Calculated properties

Calculations on dissolved Ca in Ta4N5 (space group I4/m) (rich limits set by the pure elements or spontaneous vacancies, ignoring other compounds) with PBEsol on r2SCAN geometries (remark: not checked against measurements) yield an equilibrium Ea for interstitial diffusion from the ground-state site, Ta-rich of 5.67 eV and an equilibrium Ea for interstitial diffusion from the ground-state site, N-rich of 7.54 eV. Calculations on an N dangling bond (two Si back-bonds) carrying added H in the interface region of Si3N4 on polar GaN (interface 2 between GaN (N face, (000-1)) and amorphous Si3N4, 4.6 Å into the Si3N4) with HSE06 hybrid DFT (remark: one site in one model; the defect moves or rebonds away from this site; a lower structure may be missing; a form with H as a separate proton is probably lower; not checked against measurements) yield a H binding energy, EF at the top of the GaN valence band, reference interstitial H 1.8 Å into amorphous Si3N4, positive when bound of -1.88 eV. Calculations on the reaction O-Zr(OMe)3* + H2O → O-Zr(OH)(OMe)2* + MeOH (co-reactant's ligand exchange; following O-H* + Zr(OMe)4 → O-Zr(OMe)3* + MeOH; the grafted Zr is bonded to two O of the surface) on monoclinic ZrO2(-111) bearing 4.5 bridging OH per nm² (hydroxylated) (lateral cell size 1.33 nm²) with r2SCAN+rVV10 (remark: not checked against measurements) yield a pre-reaction adsorption energy (negative = energetically favorable) of -1.15 eV, a reaction energy with reactants and products at infinite separation of 0.14 eV, a final-state energy with the by-product desorbed, referenced to the isolated reactants (best site found) of 0.09 eV, an energy change on going from infinitely separated reactants to surface-bound products, before any desorb of -0.60 eV and a gaseous product desorption energy of 0.74 eV. With r2SCAN meta-GGA, we obtain for an O atom (bonded to 3 In and 1 Ga; 2.77 Å from the defect) at an O vacancy holding one H (charge -1; as H on metal; the missing O was bonded to 3 In and 1 Ga; nearest metals In at 2.1 Å, In at 2.2 Å, Ga at 2.5 Å, In at 2.7 Å and In at 3.6 Å) in amorphous In-Ga oxide (In:Ga = 3:1) (remark: such values missed their lab check; a learned potential made the glass; it may ionize in a larger cell; metals trap two of the electrons, and in HSE06 such forms are almost never as stable as charge +1) a nuclear quadrupole coupling constant C_Q of ¹⁷O of 3.99 MHz and a ηQ of 0.70.